## Mo5 Ta1 (C2/m)
HSE results
density of states within about 0.4 eV of the Fermi level: 0.417 states/eV per atom

## Au1 Mg2 Y1 (F-43m)
HSE results
density of states within about 0.4 eV of the Fermi level: 0.397 states/eV per atom

## N1 Ti3 Zr1 (Pm-3m), neutral missing nitrogen atom, 35-atom cell
HSE results
density of states within about 0.4 eV of the Fermi level: 0.657 states/eV per atom

## Mo1 Nb2 S8 Ta1 (P-6m2), antimony-on-tantalum substitution, 1 in 4
HSE06+D3(BJ) results
density of states within about 0.4 eV of the Fermi level: 0.203 states/eV per atom
spin polarisation near the Fermi level: -42.42 %
largest spin moment on one atom: 0.629 μB

## Ge1 Mo1 Si3 W1 (P4mm), indium-on-silicon substitution (next to 1 Ge, 4 Mo, 4 Si and 1 W), under +0.75% of biaxial strain in the (001) plane, 16.7% In
GGA-PBEsol results
density of states within about 0.4 eV of the Fermi level: 0.274 states/eV per atom

## C2 Hf3 Sb1 (P63/mmc), neutral hafnium self-interstitial, 36-atom cell
r2SCAN+SOC results
density of states within about 0.4 eV of the Fermi level: 0.330 states/eV per atom

## VNbCSn (P-3m1), Mo substituting for V, 1 in 8
vdW-DF2 results
density of states within about 0.4 eV of the Fermi level: 0.655 states/eV per atom

## TaS2 (R-3m), Sc substituting for Ta, 25% Sc
HSEsol results
density of states within about 0.4 eV of the Fermi level: 0.254 states/eV per atom

## C4 Mo1 Ta2 W1 (P3m1)
HSEsol results
density of states within about 0.4 eV of the Fermi level: 0.353 states/eV per atom

## C15 NbCr2 (Fd-3m), silicon-on-chromium substitution, 1 in 16
GGA-PBEsol results
density of states within about 0.4 eV of the Fermi level: 0.980 states/eV per atom

## Se4 Ti1 Zr1 (P2/m), bismuth-on-selenium substitution (next to 2 Ti and 1 Zr), 25% Bi
r2SCAN+D3(BJ) results
density of states within about 0.4 eV of the Fermi level: 0.494 states/eV per atom

## Mo1 Ni2 Si3 (R3m), rhenium-on-molybdenum substitution, 1 in 4
BEEF-vdW results
density of states within about 0.4 eV of the Fermi level: 0.494 states/eV per atom

## C1 Ga6 Zr10 (P-31m), titanium-on-zirconium substitution (site 3 of 3), 10% Ti
HSE results
density of states within about 0.4 eV of the Fermi level: 0.567 states/eV per atom

## Sn5Ge7 (P3)
r2SCAN+SOC results
density of states within about 0.4 eV of the Fermi level: 0.081 states/eV per atom

## Ag3 Cu3 Hg1 Pt1 (Pmmm)
r2SCAN-L results
density of states within about 0.4 eV of the Fermi level: 0.273 states/eV per atom

## TaNbVN3 (P3m1), C substituting for N (next to 3 Nb and 3 Ta), 8.33% C
HLE17 results
density of states within about 0.4 eV of the Fermi level: 0.310 states/eV per atom